Q: What does r²SCAN give for Al2UO6 [#12]?
A: The formation energy per atom is -3.25 eV per atom.